Calculated properties

| Formula | Symmetry | Functional | Energy of formation [eV/atom] |
|---|---|---|---|
| Ba6Fe3Ge5Te5 | No. 166 | DFT (PBE) | -1.06 |
| FeNi3Al2Si2 | P21 | r2SCAN meta-GGA | -0.52 |